| Compound | Space group | Method | Remark | Result |
|---|---|---|---|---|
| NbS | I4₁md | HSE06 hybrid DFT | doubtful: it includes the strain energy of another functional's geometry | total energy with respect to the NiAs structure type -1.38 meV atom⁻¹ |
| RuCoPtAl | F4̄3m | r2SCAN meta-GGA | doubtful | atomic volume 13.8 Å³ per atom |